Calculations on the reaction BCl* → B* + Cl* (decomposition of an adsorbed fragment; the group's Cl moves to a surface Si atom that is two bonds from its site) bridging the two atoms of one dimer (Si and Si) on otherwise clean Si(001)-2×1 (2.36 nm² cell) with r2SCAN+rVV10 (remark: not checked against measurements) yield a reaction energy of 0.55 eV.

Calculations on CCHC* dissociation into CHC* and C* on Ir(211) with RPBE//rev-vdW-DF2 (remark: not checked against measurements) yield a reaction energy (each species adsorbed separately) of -0.46 eV.

With RPBE//rev-vdW-DF2, we obtain for the reaction Ti(NH2)Br* → TiBr* + NH2* on N/Ti-terminated TiN(100) (remark: this method puts whole depositions too far uphill) a reaction energy (each species adsorbed separately) of 1.73 eV.

Calculations on the decomposition of chemisorbed or physisorbed CH3CH2CH3 to surface-bound CH3CH2CH2 and H on Al/Ir-terminated IrAl(110) with optB88-vdW//rev-vdW-DF2 (remark: not checked against measurements) yield a reaction energy (each species adsorbed separately) of 0.04 eV.

Calculations on the reaction MoH(cyclo[CCHCHCHCH])(CO)3* → MoH(CO)3* + cyclo[CCHCHCHCH]* on Mo(110) with RPBE//rev-vdW-DF2 (remark: this method puts whole depositions too far uphill) yield a reaction energy (each species adsorbed separately) of -0.39 eV.

Calculations on the elementary step CH3NH2* + * → CH3NH* + H* on NiSi2(111) with Si termination with RPBE//rev-vdW-DF2 (remark: not checked against measurements) yield a reaction energy (each species adsorbed separately) of -0.19 eV.

Calculations on the reaction O-H* + Hf(NMe2)4 → O-Hf(NMe2)3* + HNMe2 (Hf(NMe2)4 = tetrakis(dimethylamido)hafnium) at a full inhibitor layer of bis(dimethylamino)dimethylsilane (bound by SiMe2(NMe2)2 + H* → SiC4H12N* + C2H7N; 1.8 per nm²) on amorphous Al2O3 surface with an OH density of 7.2 nm⁻² (1.11 nm² cell) with optB88-vdW//r2SCAN+rVV10 (remark: not checked against measurements; one patch of a glass that a learned potential made; the slab has a lower form) yield a reaction energy (from the separated reactants to the adsorbed products) of -1.30 eV and a reaction energy (from the separated reactants to the separated products) of -0.92 eV.

With optB88-vdW//rev-vdW-DF2, we obtain for the reaction SiH4* + F* → SiH3* + HF* on Si-terminated PtSi(011) (axes b < a < c) (remark: not checked against measurements) a reaction energy (each species adsorbed separately) of 0.98 eV.

Calculations on the reaction cyclo[CCHCHCHCH]* → cyclo[CCCHCHCH]* + H* on Si-terminated CoSi2(111) with RPBE//rev-vdW-DF2 (remark: not checked against measurements) yield a reaction energy (each species adsorbed separately) of 0.18 eV.

Calculations on the reaction O-H* + HfCp(NMe2)3 → O-Hf(C5H5)(NMe2)2* + HNMe2 (HfCp(NMe2)3 = (cyclopentadienyl)tris(dimethylamido)hafnium) at a full inhibitor layer of ethanethiol (bound by EtSH + OH* → C2H5S* + H2O; 3.3 per nm²) on amorphous HfO2 surface with an OH density of 6.7 nm⁻² (1.19 nm² cell) with rev-vdW-DF2//r2SCAN+rVV10 (remark: not checked against measurements; a surface atom is drawn up, over an unknown barrier; one patch of a glass that a learned potential made) yield a reaction energy (from the separated reactants to the adsorbed products) of -0.96 eV and a reaction energy (from the separated reactants to the separated products) of -0.86 eV.

With ωB97M-V//r2SCAN+rVV10, we obtain for the reaction N-H* + N-Si(SiCl3)Cl2* → (N)2Si(SiCl3)Cl* + HCl (later ligand exchange; following N-H* + Si2Cl6 → N-Si(SiCl3)Cl2* + HCl; the grafted Si is bonded to one NH of the surface; SiCl3 = trichlorosilyl) on β-Si3N4 (0001) surface with NH2 and NH densities of 6.0 and 6.0 nm⁻², respectively (1.50 nm² cell) (remark: not checked against measurements; may be largely strain; other bonds change too) a reaction energy (to the separated products) of 1.78 eV, a reaction energy (to the adsorbed products, before desorption) of 0.76 eV and a desorption energy of the gaseous product of 1.01 eV.

With optB88-vdW//r2SCAN+rVV10, we obtain for the reaction [C2H5O]* + Hf(NMe2)4 → NMe2* + [C2H5O]Hf(NMe2)3 (Hf(NMe2)4 = tetrakis(dimethylamido)hafnium) at a full inhibitor layer of ethanol (bound by EtOH → C2H5O* + ½ H2; 5.7 per nm²), less one molecule per cell, on clean Ru(0001) surface (1.57 nm² cell) (remark: not checked against measurements; the separated products may be too high) a reaction energy (from the separated reactants to the separated products) of 0.05 eV.

Calculations on the reaction HN(CH3)2* → N(CH3)2* + H* on Si-terminated TaSi2(10-12) with r2SCAN+rVV10//rev-vdW-DF2 (remark: not checked against measurements) yield a reaction energy (each species adsorbed separately) of -0.54 eV.

With rev-vdW-DF2, we obtain for scission of surface-bound CH2NH into surface-bound CH2 and NH on Cu(111) (remark: not checked against measurements) a reaction energy (each species adsorbed separately) of 0.84 eV.

Calculations on PH* dissociation to H* and P* on the Si-terminated (112) surface of tetragonal MoSi2 with optB88-vdW//rev-vdW-DF2 (remark: not checked against measurements; the surface itself rearranges) yield a reaction energy (each species adsorbed separately) of -0.79 eV.

Calculations on the reaction CHCHC* → CCHC* + H* on Si/Ti-terminated C54-TiSi2(131) (axes a < b < c) with RPBE//rev-vdW-DF2 (remark: not checked against measurements) yield a reaction energy (each species adsorbed separately) of 0.34 eV.